First-principles data

crystal	space group	case	theory	remark	result
Al3GaSb4	P-43m	-2% isotropic strain within the (001) plane	GGA-PBEsol	-	strain energy per atom 6.262 meV atom⁻¹; avg. in-plane stress (+ = tension) -1.751 GPa
Ge7SiC8	P3m1	-	GFN1-xTB (tight binding)	-	theoretical band gap E_g 0.00 eV
MnCoNi6	P4/mmm	-	SevenNet-l3i5 (machine-learned potential)	-	elastic stiffness constant C44 126.1 GPa
Hg2GaAlO4	P-3m1	-	SevenNet-l3i5 (machine-learned potential)	without LO-TO splitting	highest Γ-point phonon frequency 611 1/cm